First-principles data

At the PBEsol ΔSCF on r2SCAN+rVV10 geometries level, an Al atom (in C4H10AlO; bonded to O and C, and to 2 Ru of the surface) of reacted AlMe2(OiPr) (split into C4H10AlO (on Ru) and CH4 (with H from the slab, with no bond to the surface)) on Ru(0001) surface with a monolayer of hydrogen adsorbed at fcc hollow sites (adsorbate coverage of 0.99 per nm²) (remark: its lab check passed, but had no case like this; its calibration, in a metal, may not carry over; other products may be lower) shows an Al 2p3/2 core-electron binding energy (CEBE) from EF on a scale anchored to one measured line of 72.52 eV.